CO on mono-F-terminated Si(100)-(2×1), both dimer atoms carrying one F each (coverage 0.85 per nm², reacted: its C on 2 Si, inserted into a surface bond, and in the surface 1 Si-Si bond opened) was studied in rev-vdW-DF2//r2SCAN+rVV10 (remark: not checked against measurements; other products may be lower), where its energy of reactive adsorption from the gas phase, negative for exothermic adsorption equals -0.40 eV. Within rev-vdW-DF2, CH2CO* on Cu(111) (remark: this method missed its lab check) is found to have an adsorption energy, with more negative values meaning stronger binding of -0.39 eV and an E_f [CH4(g)/H2O(g)/H2(g) reference] of 3.47 eV. Interstitial H next to interstitial O in HfZrO4 (space group Pc) (polar orthorhombic phase, Hf and Zr in alternate (001) planes, charge 0, spin 1/2, about C1 symmetry, nucleus: Zr with 7 O at 2.10 to 2.24 Å, 3.6 Å from the atom with the most spin) was studied in DD-PBE0 on HSE06 geometries (remark: this charge is never the stable one; the isotropic part lacks core polarization), where its b(⁹¹Zr) (axial hf coupling, A∥ = a + 2b) equals -0.92 MHz. Within r2SCAN+rVV10, a freestanding (110)-oriented ZrO2 thin film 8 cation layers thick, cut from the ferroelectric orthorhombic Pca2_1 phase (polar axis along c, 1 O per surface replaced by 2 Cl each, per 37 Å² cell) (remark: not checked against measurements) is found to have a diagonal component of the surface stress tensor along the 5.08 Å cell edge (tension positive) of -1.39 N/m, an in-plane surface stress normal to the 5.08 Å lattice vector (positive = tensile) of 0.37 N/m and an absolute shear surface stress along the 5.08 Å lattice vector of 0.00 N/m. Within r2SCAN+rVV10//rev-vdW-DF2, CH2CHCCH* → CH2CHCC* + H* on Mo(110) (remark: the same calculation in rev-vdW-DF2 missed its lab check) is found to have a reaction barrier measured from the adsorbed reactant of 1.15 eV and an E_TS relative to the gas-phase reactant of -4.20 eV. Within r2SCAN+rVV10, 1,2,4-triazole adsorbed on Ru(0001), with a quarter layer of O in hcp hollows (2×2) (intact molecule, surface coverage 0.99 nm^-2) is found to have a net Bader charge of the adsorbate of 0.09 e and an adsorbate-induced work-function shift, Δφ of -0.54 eV. a free pair of neutral rubidium and silver atoms (energies in the center-of-mass system, collision at zero impact parameter, lowest state found) was studied in scalar-relativistic r2SCAN (remark: not checked against measurements), where its minimum internuclear distance at a collision energy of 1000 eV equals 0.671 Å and its minimum internuclear distance at a collision energy of 3000 eV equals 0.4742 Å. Within PBE0-D3(BJ)//ωB97X-D3(BJ), the gas-phase dissociative electron attachment e⁻ + GaMe2(Me-amd) → GaMe(Me-amd) + CH3⁻ (Me-amd: N,N'-dimethylacetamidinato) (remark: not checked against measurements) is found to have a thermodynamic energy threshold E_thr at 0 K of 3.28 eV. Within DD-PBE0, substitutional N at the O site in low-density amorphous InGaZnO4 (ρ = 4.75 g/cm³) (Fermi level at the conduction band edge, reference states ½N2 and ½O2, oxygen site with original nearest neighbors Ga (1.81 Å) and In (2.05, 2.21 Å)) (remark: a learned potential made the glass; not checked against measurements, and a related check on crystals missed; a single hole may be bound too weakly; one site in one model; may include the glass's own relaxation) is found to have an energy of formation for charge state 0 of 4.50 eV. Within ωB97M-V//ωB97X-D3(BJ), the reaction TeOCl(g) + e⁻ → TeCl⁺(g) + O⁻(g) + e⁻ (remark: not checked against measurements) is found to have a thermodynamic energy threshold E_thr at 0 K of 10.88 eV. the gas-phase dissociation WCl5(NHMe)⁻ → WCl4(NHMe) + Cl⁻ was studied in ωB97M-V//ωB97X-D3(BJ) (remark: not checked against measurements; far from the other functionals), where its E_diss at 0 K equals 2.18 eV. Within r2SCAN meta-GGA, the Σ59 (7-13)[11-2] symmetric tilt grain boundary in CsCl-type RuAl (remark: not checked against measurements; may depend on the cell's size) is found to have a separation work of 3.61 J m⁻². Within r2SCAN with half a core hole, an O atom (neighbours Zn at 1.98 Å (which has 4 O), In at 2.05 Å (4 O), Zn at 2.10 Å (4 O), In at 2.12 Å (6 O)) in amorphous multicomponent oxide with In, Ga and Zn cations in a mole ratio of 2:1:2 (melt-quench model no. 2, without defects, 1 eV smearing, energy calibration from the experimental ZnO peak position) (remark: not checked against measurements; a learned potential made the glass) is found to have an absolute height of the 1st of 3 peaks in the oxygen K-edge absorption spectrum of 1.08 Mb, a peak absorption cross section at the oxygen K edge (2nd peak out of 3) of 0.65 Mb and an absolute height of the 3rd of 3 oxygen K-edge absorption peaks of 0.95 Mb. Within r2SCAN+rVV10 with PBEsol's Born charges and ε∞, perovskite BaTiO3 with 7 Hf for Ti in 8 formula units (one quasi-random cell, stress-free, space group Pm-3m, pseudocubic axes a ≤ b ≤ c, single domain at 0 K and fixed strain) (remark: not checked against measurements) is found to have an ε_r along c between E = −1 and +1 MV/cm of 67.6, an induced polarisation along the c axis at 1 MV/cm of 5.90 μC/cm2 and an energy storage density at 1 MV/cm along c of 2.46 J/cm³. Within HSE06+rVV10 on r2SCAN+rVV10 geometries, single Ti atom on free-standing ML 1H-MoS2 with an in-plane S divacancy, both vacancies in the top face at adjacent sites (remark: not checked against measurements) is found to have a barrier to cross the sheet from its most stable binding site of 3.25 eV. Within ωB97M-V/SMD//B3LYP-D4, the first transition state in the aqueous cleavage of the Si-N bond of Si(NH2)2(OH)-NHSiH3 (a cluster model of silicon nitride) by H3PO4 with H3O⁺ (3 further explicit waters, etchant at 1 mol/L, its parts already together, associative path; at this point: Si-O forms) is found to have a Si-N WBO (bond to leaving group) of 0.87, an intrinsic atomic orbital partial charge on the central silicon atom of 1.85 e, an IAO-derived partial atomic charge on the N being displaced of -1.19 e and a forming-bond Si–O Wiberg index of 0.06. Within r2SCAN ΔSCF on HSE06 geometries, an O atom (bonded to 2 Si at 1.60 to 1.61 Å with an angle of 140°; 5.9 Å into the amorphous SiO2 from the interface) in a stack of SiO2-on-GaN heterostructure with (1-100) substrate orientation (remark: atoms' shifts narrowly missed their lab check; one small model of the interface) is found to have an O 1s binding energy shift relative to the average inside the amorphous SiO2 of 0.01 eV. Within RPBE//rev-vdW-DF2, PH* dissociation to H* and P* on the Co/Si-terminated CoSi(100) surface (remark: not checked against measurements) is found to have a ΔE_rxn (species adsorbed separately) of -0.10 eV. Within r2SCAN-D4//ωB97X-D3(BJ), the reaction RuOF3(g) + e⁻ → RuF3⁺(g) + O⁻(g) + e⁻ (remark: not checked against measurements; a ground state's spin is unsure) is found to have a thermodynamic energy threshold E_thr at 0 K of 13.30 eV. Within r2SCAN+rVV10, SnCl4 on trimethylsilylated α-cristobalite SiO2(101) (2.4 OSiMe3 and 2.4 OH per nm²) (intact molecule, surface coverage 0.61 nm^-2) (remark: distant slab atoms move, so it may depend on the cell's size; one of several forms of this termination) is found to have a surface deformation energy of 0.39 eV, an energy cost of distorting the adsorbate from its free geometry to its adsorbed geometry of 0.40 eV, an interaction energy between the deformed adsorbate and the deformed surface of -1.40 eV, a nonlocal vdW term of the adsorption energy of -0.66 eV, a ZPE change on adsorption of 0.03 eV and a highest harmonic vibrational frequency of the adsorbate of 388 cm-1. Within LAK + Boltzmann transport with a constant mean free path, tetragonal Hf2PdH2 (space group I4/mmm, #139) (geometry optimized at the r²SCAN level) (remark: not checked against measurements) is found to have a transverse Lorentz-force magnetoresistance Δρ/ρ (mean over three axes, B × MFP = 100 T nm) of 1.0 %, a transverse Lorentz-force magnetoresistance Δρ/ρ (mean over three axes, B × MFP = 1000 T nm) of 31 %, an orbital LMR at B × MFP = 100 T nm (mean of three axes) of 0.55 % and an orbital LMR at B × MFP = 1000 T nm (mean of three axes) of 14 %. Within r2SCAN meta-GGA, an In atom (bonded to 4 O; to 5 O without the defect; 2.70 Å from the defect) at an O vacancy (charge 0; the missing O was bonded to 3 In and 1 Zn; nearest metals In at 1.7 Å, In at 2.1 Å, Zn at 2.4 Å, In at 2.7 Å and Zn at 3.1 Å) in amorphous multicomponent oxide with In, Ga and Zn cations in a mole ratio of 4:2:3 (remark: such values missed their lab check, which had only other elements; a learned potential made the glass; it may ionize in a larger cell; the sign means little, as η is near 1) is found to have a nuclear quadrupole interaction constant C_Q(¹¹⁵In) of -80 MHz and a quadrupolar asymmetry parameter η_Q of 0.91. Within ωB97M-V//ωB97X-D3(BJ), the gas-phase reaction Hf(N(CH3)2)3Cp + Si(NH2)4 → Hf(NHSi(NH2)3)(N(CH3)2)3 + CpH (second reactant: a molecular model of an amino group; surface modeled: silicon nitride) (remark: not checked against measurements; another of the model's groups binds in the highest saddle, which may lie too low) is found to have a Δ‡H at 298 K (singlet PES, referenced to separated reactants) of 70.3 kJ/mol. the gas-phase ion-pair formation e⁻ + InH(OMe) → In(OMe)⁺ + H⁻ + e⁻ was studied in r2SCAN-D4//ωB97X-D3(BJ) (remark: not checked against measurements), where its thermodynamic energy threshold E_thr at 0 K equals 8.57 eV. an adsorbate layer of OH on NbSi2(10-12) with Si termination (cell cross-section 1.53 nm^2) was studied in r2SCAN+rVV10//rev-vdW-DF2 (remark: not checked against measurements), where its average formation energy per adsorbate at a coverage of 0.7 nm⁻², relative to gas-phase H2O and H2 equals -1.38 eV, its average formation energy per adsorbate at a coverage of 2.0 nm⁻², relative to gas-phase H2O and H2 equals -1.38 eV and its average formation energy per adsorbate at a coverage of 3.9 nm⁻², relative to gas-phase H2O and H2 equals -1.29 eV. An O atom (bonded to 2 Ga and 1 Zn; 3.33 Å from the defect) at an O vacancy (charge +2; the missing O was bonded to 2 In and 1 Ga; nearest metals Ga at 1.9 Å, In at 2.2 Å, In at 2.2 Å, In at 3.4 Å and In at 3.8 Å) in amorphous multicomponent oxide with In, Ga and Zn cations in a mole ratio of 3:1:1 was studied in r2SCAN meta-GGA (remark: such values missed their lab check; a learned potential made the glass; includes a lasting rearrangement of the glass), where its electric quadrupole coupling constant C_Q of the O-17 nucleus equals 4.24 MHz and its quadrupolar asymmetry parameter η_Q equals 0.82. cubic NiAl (nickel monoaluminide) (space group Pm-3m, #221) (under (112)[-1-11] shear, all other stress components relaxed) was studied in RPBE, where its Cauchy shear stress at 1.4% shear strain equals 0.59 GPa, its Cauchy shear stress at 3.5% shear strain equals 1.34 GPa, its Cauchy shear stress at 7% shear strain equals 2.37 GPa, its Cauchy shear stress at 10.5% shear strain equals 3.23 GPa, its Cauchy shear stress at 14% shear strain equals 3.97 GPa and its Cauchy shear stress at 17.5% shear strain equals 4.58 GPa. one adsorbed Rh atom at a B-type step (triangular microfacet) of Rh(111) with an alternating Rh–Co step edge was studied in RPBE (remark: the added element's arrangement is assumed), where its step-foot site energy referenced to the terrace equals -0.758 eV. The etch step (*Ge)2(*GeH)GeH + HF(g) → (*Ge)2(*GeH)GeF + H2(g) (HF replacing H) on germanium (100) surface in the 2×1 reconstruction with one hydrogen atom at each end of every dimer (supercell cross-section 1.28 nm²) was studied in r2SCAN+rVV10, where its newly formed Ge–F bond distance in the product state equals 1.77 Å. The reaction RuCp2 → C10H9Ru* + H* (by C-H scission, on the surface's metal atoms; RuCp2 = bis(cyclopentadienyl)ruthenium) at a full inhibitor layer of butanethiol (bound by BuSH → C4H9S* + ½ H2; 5.6 per nm²) on pristine (100) surface of TiN (cell footprint 1.78 nm², gas pressure set to 10 Pa) was studied in transition-state theory on r2SCAN+rVV10 (remark: not checked against measurements; from a constrained structure, not a true saddle; the final products' energy is unknown; the inhibitors move aside, over an unknown barrier; the reference layer relaxed to a lower form; with estimated vibrations), where its log₁₀ of the net reaction rate per surface site (s⁻¹) at 150 °C, side reactions ignored equals -64.6, its log₁₀ of the net reaction rate per surface site (s⁻¹) at 250 °C, side reactions ignored equals -52.2 and its log₁₀ of the net reaction rate per surface site (s⁻¹) at 350 °C, side reactions ignored equals -43.7. the first intermediate in the aqueous cleavage of the Ge-Si bond of Ge(SiH3)(OH)2-SiH3 (a cluster model of SiGe) by F⁻ (4 further explicit waters, etchant at 1 mol/L, associative path; at this point: adduct) was studied in ωB97M-V/SMD//B3LYP-D4, where its Ge-Si WBO (bond to leaving group) equals 0.94, its intrinsic atomic orbital partial charge on the central germanium atom equals 0.88 e, its IAO-derived partial atomic charge on the Si being displaced equals 0.41 e and its Wiberg bond index of the newly formed Ge–F bond equals 0.26. Within a collision-limit estimate on PBE0-D3(BJ), the gas-phase reaction SiPh(OMe)3 → SiPh(OMe)2 + OMe (remark: not checked against measurements) is found to have a log10 k_∞ (s⁻¹), upper bound, 200 °C of -33.6, a log10 k_∞ (s⁻¹), upper bound, 300 °C of -24.4 and a log10 k_∞ (s⁻¹), upper bound, 400 °C of -17.9.